With r2SCAN, we obtain for a nitrogen-for-oxygen substitution neighboring a silicon-for-hafnium substitution in monoclinic HfO2 (charge +3, on the O site with 3 Hf at 2.04 to 2.14 Å) a 2-atom average of the O net atomic charge (Bader) at 1.9 Å from the defect center of -0.88 e, a Bader charge on a single O atom at 2.2 Å from the defect centre of -1.48 e, a Bader charge on a single O atom at 2.3 Å from the defect centre of -1.48 e, a 2-atom average of the O net atomic charge (Bader) at 2.7 Å from the defect center of -1.48 e, a Bader charge on a single Hf atom at 2.8 Å from the defect centre of 2.62 e and a 2-atom average of the O net atomic charge (Bader) at 3.1 Å from the defect center of -1.30 e.
Calculations on a carbon-for-silicon substitution neighboring a nitrogen-for-oxygen substitution in alpha-quartz SiO2 (P3221) (charge -1) with r2SCAN yield a Bader charge on a single O atom at 1.8 Å from the defect centre of -1.38 e, a 2-atom average of the O net atomic charge (Bader) at 1.9 Å from the defect center of -1.38 e, a Bader charge on a single Si atom at 2.2 Å from the defect centre of 3.18 e, a Bader charge on a single Si atom at 2.9 Å from the defect centre of 3.22 e, a Bader charge on a single O atom at 3.0 Å from the defect centre of -1.62 e and a Bader charge on a single O atom at 3.2 Å from the defect centre of -1.62 e.